First-principles data

* Rb$_2$Cu$_2$STe in #38, uniaxial strain ∥ [010]: -3%: hybrid DFT (HSE06) lattice parameter a 5.218 angstrom, b-axis lattice constant 5.154 angstrom, c-axis length 15.49 angstrom, density 3.648 g cm⁻³, average nearest-neighbor distance 2.643 angstrom, shortest Te–X distance (X in the first shell) 2.453 angstrom
* Cs$_2$LiCoI$_6$ in #164: HSEsol computed electronic band gap 1.72 eV